Calculated properties

At the GGA-PBEsol level, ordered La3Zn1.5Cd0.5 [Amm2, #38] shows a B0 of 32 GPa.
At the rVV10 level, In2BiSbSe4Te2 [Cm] shows a modulus of rigidity (Hill average) of 12.89 GPa, an E_Hill of 34.38 GPa, a maximum phonon frequency at Γ (simulation cell) of 170.5 cm⁻¹, an enthalpy of mixing ΔH_mix from the P3m1 end members InSbSe2Te and InBiSe2Te of -0.069 meV/atom and a Poisson's ratio from the Hill-averaged bulk and shear moduli of 0.334.